DFT results

## CsBi (P21/c)
r2SCAN+rVV10 results
nearest-neighbour spacing d(Bi–Bi): 3.02 Å
nearest-neighbour Cs–Bi distance: 3.84 Å

## NaRuIrP2 (I-4m2)
r2SCAN results
nearest-neighbour Ir–P distance: 2.33 Å
nearest-neighbour Ru–P distance: 2.33 Å
nearest-neighbour Na–P distance: 3.10 Å